Computed values

rev-vdW-DF2 gives CHCCHC adsorbed on Ir(100) a shortest bond from adsorbate C to surface Ir of 1.97 Å, a longest C-C bond length within the adsorbate of 1.47 Å and a C-H bond length within the adsorbate of 1.10 Å.